Computed values

NbTa (P4/mmm); GGA-PBE; density of states within about 0.2 eV of the Fermi energy: 1.233 states/eV per atom
Ba₂ISb (P4/mmm), on the lattice of Pb2SbI; GGA-PBE; density of states within about 0.2 eV of the Fermi energy: 0.197 states/eV per atom; mean Fermi speed: 3.905 10⁵ m/s
Mn2PdSSe2 (P3m1), on the lattice of Mn2NiSSe2; GGA-PBE; density of states within about 0.2 eV of the Fermi energy: 0.367 states/eV per atom; spin polarization around the Fermi energy: 38.28 %; largest atomic spin magnetic moment: 4.260 μ_B
lanthanum dialuminide (Fd3̄m), on the lattice of ScAl2; PW91; density of states within about 0.2 eV of the Fermi energy: 0.566 states/eV per atom
CrVTe4 (P2/m); LDA (VWN); density of states within about 0.2 eV of the Fermi energy: 0.781 states/eV per atom; spin polarization around the Fermi energy: 67.93 %; largest atomic spin magnetic moment: 2.611 μ_B
CaSb₂Zn₂ (P3̄m1), -1.5% biaxial strain in the (0001) plane; GGA-PBE; density of states within about 0.2 eV of the Fermi energy: 0.019 states/eV per atom; strain energy per atom: 3.371 meV/atom; average in-plane normal stress (+ tensile, − compressive): -1.347 GPa
Sn5C3 (P-43m); LDA (remark: doubtful); density of states within about 0.2 eV of the Fermi energy: 0.157 states/eV per atom
MoRu2Ir2Al4 (P3m1), -1.5% uniaxial strain along [0001]; GGA-PBEsol; density of states within about 0.2 eV of the Fermi energy: 0.782 states/eV per atom; strain energy per atom: 1.135 meV/atom; stress along the uniaxial loading direction (positive for tension): -1.103 GPa
face-centered cubic ruthenium; AM05; density of states within about 0.2 eV of the Fermi energy: 1.098 states/eV per atom
CGe₃PbSi₃ (Pmm2); LAK; density of states within about 0.2 eV of the Fermi energy: 0.184 states/eV per atom
CLi₆Se (P6̄m2), at 12 GPa; AM05; density of states within about 0.2 eV of the Fermi energy: 0.106 states/eV per atom
barium monosilicide (Cmcm); GGA-PBEsol; density of states within about 0.2 eV of the Fermi energy: 0.362 states/eV per atom